{"formula": "Ir6 cluster on Mo(110)", "case": "unreacted with the surface", "xc": "r2SCAN+rVV10", "remark": "this method missed its lab check", "energy of the heaped or upright form less the flat-lying form [eV]": 2.93}
{"formula": "the gas-phase ion-pair formation e⁻ + CoCl2(OMe2) → CoCl(OMe2)⁺ + Cl⁻ + e⁻", "xc": "B2GP-PLYP-D3(BJ)//ωB97X-D3(BJ)", "remark": "not checked against measurements", "thermodynamic threshold (T = 0 K) [eV]": 7.36}
{"formula": "gas-phase dissociation Ru(EtCp)Me → RuMe + EtCp", "xc": "ωB97M-V//ωB97X-D3(BJ)", "remark": "not checked against measurements", "bond dissociation energy at 0 K [eV]": 3.90}
{"formula": "reaction Rh(CH2CHCHCH2)Cp(g) + 47/2 O3(g) → Rh(s) + 9 CO2(g) + 47/2 O2(g) + 11/2 H2O(g)", "xc": "RPBE//rev-vdW-DF2", "remark": "this method missed its lab check, putting depositions too far uphill", "ΔE_elec of reaction [eV]": -83.87, "ΔG_rxn (200 °C, each gas at 1 bar) [eV]": -92.69, "ΔG_rxn (300 °C, each gas at 1 bar) [eV]": -94.64, "ΔG_rxn (400 °C, each gas at 1 bar) [eV]": -96.53}